Computed values

Task: estimate the PBE+D3(BJ) result for AlB5N6 (space group R32).
Answer: volume 9.4 Å³ per atom

Task: estimate the PBE result for CrFeCN (space group P3m1) (-2.4% (0001) biaxial strain).
Answer: volume 9.6 Å³ per atom